DFT results

At the TASK level, H_i near the SiO2/Si0.75Ge0.25(110) interface, Si0.75Ge0.25 coherently strained to Si (depth 2.2 Å in Si0.75Ge0.25 (interface 1), 2-fold Si coordination for q = +1, 1-fold for q = -1) (remark: one site in one model; the same calculation in HSE06 missed its lab check) shows an effective correlation energy U for defect charge q = 0 of 0.56 eV.
According to HISS, B on Si's site with added H near the interface of nitrided SiO2 on the polar faces of 4H-SiC (Si-face 4H-SiC(0001)/nitrided SiO2 interface 1, 3.7 Å on the 4H-SiC side) (remark: one site in one model; not checked against measurements) has an energy released on binding a free H atom, with the defect in charge state 0 both before and after of 3.86 eV, an energy released on binding a free H atom, with the defect in charge state -1 both before and after of 1.23 eV, an E_b(H) (free-atom reference, E_F = E_V of 4H-SiC, positive if bound) of 3.86 eV, an energy released on binding a free H atom with the Fermi level in the middle of the 4H-SiC band gap of 3.47 eV and a binding energy relative to an isolated H atom with the Fermi level at the conduction band minimum of 4H-SiC (positive = bound) of 1.64 eV.
According to HSE06, an O atom (bonded to 1 H at 1.00 Å, 1 Ga at 1.87 Å and 1 In at 2.13 Å; bonded to the added H; 2.5 Å into the amorphous InGa3Zn2O8 from the interface) at a Ga vacancy with added H (charge -2; 3.0 Å into the amorphous InGa3Zn2O8 from the interface) in a stack of a-HfO2/a-InGa3Zn2O8 stack (remark: one small model of the interface; includes a wider rearrangement of the stack; an unsure alignment) has an IAO atomic charge of oxygen in the electronic ground state of -0.78 e.
At the r²SCAN molecular dynamics level, one impact of a neutral 15 eV Ar atom on one-layer-thick 2D WS2 (incidence 0° from the normal, target 0.1 Å from the outermost W, straight path 1.77 Å and 1.80 Å from two S atoms at the top, T_slab = 0 K, depth counted down from the host's highest atom, negative above) (remark: one trajectory, not a mean) shows a projectile depth at 1.3 fs of -3.29 Å, a projectile depth at 8.9 fs of -2.64 Å, a projectile depth at 16.7 fs of -1.99 Å, a projectile depth at 25.2 fs of -1.35 Å, a projectile depth at 31.6 fs of -0.98 Å and a projectile depth at 50.4 fs of -0.70 Å.